Within r²SCAN+rVV10, a short-circuited capacitor of wurtzite Al0.67Sc0.33N (0001) between a Pt(111) bottom electrode and a W(110) top electrode (8 cation planes thick, ordered alloy with zigzag chains of the rarer cation, fcc Pt and bcc W strained to fit the film, abrupt single-domain model, polarized away from the top interface) (remark: not checked against measurements; an electrode reconstructed) is found to have a Pz(film center)/Pz(bulk) of 106 %.
Within r²SCAN+rVV10, a shorted metal-ferroelectric-metal structure of Pca2_1 Hf0.5Zr0.5O2(001) with N-terminated TiN(111) as top and bottom electrodes (8 cation planes thick, ordered alloy, rock-salt TiN strained to fit the film, abrupt single-domain model, polarization counted from cubic fluorite, with 1 O added for each outermost cation at its top interface, polarized away from the top interface) (remark: not checked against measurements; an electrode reconstructed) is found to have a Pz(film center)/Pz(bulk) of 108 %.
a short-circuited Cr(111)/ZrO2(111)/Cr(111) capacitor with the film in the ferroelectric Pca2_1 phase (6 cation planes thick, bcc Cr strained to fit the film, abrupt single-domain model, polarization counted from cubic fluorite) was studied in r²SCAN+rVV10 (remark: not checked against measurements; the electrode is strained by up to 6.5%; an electrode reconstructed), where its Pz(film center)/Pz(bulk) equals 121 %.
Within r²SCAN+rVV10, a short-circuited metal-insulator-metal stack (metal: Mo(110), insulator: wurtzite Al0.67Sc0.33N(0001)) (8 cation planes thick, ordered alloy with zigzag chains of the rarer cation, at +2% biaxial strain, bcc Mo strained to fit the film, abrupt single-domain model) (remark: not checked against measurements; the electrode is strained by up to 5.7%) is found to have a Pz(film center)/Pz(bulk) of 103 %.
tetragonal (P4mm) PbTiO3(001) sandwiched between short-circuited Rh(001) electrodes (16 cation planes thick, ending in TiO2 below and PbO above, fcc Rh strained to fit the film, abrupt single-domain model, polarized away from the top interface) was studied in r²SCAN+rVV10 (remark: not checked against measurements; carriers spilled into the film in r2SCAN+rVV10, so barriers and fields reflect a pinned band edge, not the interface), where its Pz(film center)/Pz(bulk) equals 71 %.